DFT results

Formula; Space group; Case; Functional; Remark; Result
(10-10) surface of ruthenium carrying 6.5 Cl per nm² on the terrace; -; etch step *RuCl3 + *Cl → RuCl4(g) (the Ru is an adatom, and takes Cl from the terrace), surface unit cell of 0.92 nm²; rev-vdW-DF2//r2SCAN+rVV10; "not checked against measurements; a structure isn't fully relaxed; its electronic state is in doubt; r2SCAN+rVV10's magnetism here may be an artefact; the open-shell product is less sure"; overall barrier (largest rise from any state to a later one, desorption included) 5.63 eV
Si2N2O; Cmc21; F on O's site next to P on Si's site, charge -1, spin 1/2, about C1 symmetry, nucleus: Si with 1 O at 1.63 Å and 3 N at 1.71 to 1.75 Å, 3.09 Å from the atom with the most spin; PBEsol on HSE06 geometries; this charge is never the stable one; net spin on the atom (in its Voronoi cell) 0.021 electrons
monoclinic ZrO₂; P2₁/c; point defect Si(Zr), neutral charge state, relaxed off-site Si configuration; DFT-HSE06; -; "distance from Si to O (the 4th nearest O among the neighbors of Si and of its starting site) 1.71 Å; stretching force constant between Si and O (the 4th nearest O among the neighbors of Si and of its starting site) 12.0 eV/Å²; distance from Si to O (the 5th nearest O among the neighbors of Si and of its starting site) 2.79 Å; stretching force constant between Si and O (the 5th nearest O among the neighbors of Si and of its starting site) -2.5 eV/Å²; distance from Si to O (the 6th nearest O among the neighbors of Si and of its starting site) 2.89 Å; stretching force constant between Si and O (the 6th nearest O among the neighbors of Si and of its starting site) -2.3 eV/Å²"
pristine molybdenum (110) substrate; -; Si atom (bonded to 3 O and C) of intact adsorbed (3-aminopropyl)triethoxysilane, adsorbate coverage of 0.65 per nm²; r2SCAN+rVV10; -; "shortest bond length Si-O 1.66 Å; longest bond length Si-O 1.68 Å; bond length Si-C 1.87 Å; height above the adsorbate-free surface's top heavy atom 2.8 Å"